Computed values

Formula, Case, Functional, Remark, Segregation energy from an interstitial site in bulk Ru (negative if bound) [eV]
hcp-Ru STGB (11-21)[1-100] with B solute, "most open Ru substitutional site, solute coverage 1/0.84 nm⁻²", r²SCAN, this method missed its lab check, -0.05